Calculated properties

PBEsol+DMFT at 600 K with J = 0.57 eV and a fixed double counting, paramagnetic run on Cr3GeC (Cmcm), j: 0.57, double counting: fixed, bands: pbesol, kelvin: 600 finished: calculated paramagnetic-phase band gap from dynamical mean-field theory = 0.0 eV, DMFT mass enhancement 1/Z = 1.60, DMFT electronic specific heat coefficient per formula unit = 25.3 mJ/(mol K²), largest screened local moment along one axis from paramagnetic DMFT = 0.80 μB, maximum instantaneous local moment along a single axis (DMFT) = 2.07 μB
HSE06 run on MgBeTe2 (I-42d) finished: volume per atom = 27.5 Å³/atom
r²SCAN run on MnFeCo (I4mm) finished: maximum on-site magnetic moment = 3.43 μB, saturation magnetization = 2.52 T, absolute spin polarisation at the Fermi level = 58 %, FM stabilisation energy against the most favourable competing order = 34 meV per magnetic atom
r2SCAN+rVV10 run on BiRuO5 (P-1) finished: calculated density = 7.38 g/cm³, energy above the lowest-energy combination of other phases = 102 meV atom⁻¹, atomisation energy per atom = 4.33 eV per atom